compound & symmetry & system & functional & remark & result \\
\hline
MgCu2SiS4 & Pmn21 & Hf substituting for Cu, 1 in 8 & TM & doubtful: it includes the strain energy of another functional's geometry & energy of substitution 1.10 eV \\
WAl4 & Cm & Mo dopant on a W site (Mo(W)) (10-fold site), 1 in every 6 substituted & PBEsol & - & electronic DOS in a window of about ±0.4 eV centered on the Fermi energy 0.338 states/eV per atom \\
ordered Ba0.25Ca0.75Zr0.5Ti0.5O3 & R3m & - & r2SCAN & - & formation energy from the elements -3.47 eV atom⁻¹ \\
Ru6GeSi5 & Pmmm & - & TASK & - & electronic DOS in a window of about ±0.4 eV centered on the Fermi energy 0.141 states/eV per atom \\
Rh6Al2B & Fm-3m & - & PBEsol & - & formation energy from the elements -0.53 eV atom⁻¹ \\
Mg15Rh3CuHg2 & C2/m & - & r2SCAN & - & volume 19.7 Å³ per atom \\
NiCu & - & film with its surfaces parallel to the (001) planes, ~8 Å slab cut parallel to {10-11} of the hexagonal parent structure, with Pt occupying the outermost Cu sites & r2SCAN & - & net magnetic moment μ 0.40 μB per atom \\
InGa3P3As & R3m & Sb substituting for As, 1 in 4 & MACE-MPA-0 (machine-learned potential) & - & energy of substitution 0.88 eV \\
Mg4LaZn & Pmma & neutral vacant Zn site (Va(Zn)), 24-atom supercell, referenced to the pure elements & optB86b-vdW & doubtful: it includes the strain energy of another functional's geometry & formation energy 0.84 eV \\
Ir2Co3 & I4/mmm & - & PET-OMat-S (machine-learned potential) & - & modulus of rigidity (Hill average) 135.6 GPa; VRH Young's modulus 338.2 GPa; C11 429.2 GPa; C12 100.3 GPa; C13 167.1 GPa; C33 292.2 GPa \\
(110) Fe4Rh5Zn surface & P4/mmm & slab thickness = 6.3 Å & r2SCAN & - & mean nearest-neighbour (NN) spacing 2.537 Å; film thickness (nucleus to nucleus) 4.436 Å; shortest nearest-neighbor distance 2.490 Å \\
MnIr2Al3 & P4/mmm & Hg dopant on an Al site (Hg(Al)) (8-fold site), 1 in every 12 substituted & HSE06 & - & electronic DOS in a window of about ±0.4 eV centered on the Fermi energy 0.280 states/eV per atom; spin polarisation of the electronic states near the Fermi level -49.76 %; net spin magnetic moment per cell 13.94 μ_B; largest local spin magnetic moment μ_spin 3.810 μ_B \\